DFT results

Q: What does LDA give for rhombohedral Cu<sub>2</sub>NiSr (space group R3m, rhombohedral)?
A: The volume is 17.8 Å³/atom.

Q: What does GGA-PBEsol give for tetragonal Co<sub>2</sub>HfSi<sub>2</sub> (space group I4/mmm, tetragonal) (P = 6 GPa)?
A: The volume is 12.6 Å³/atom.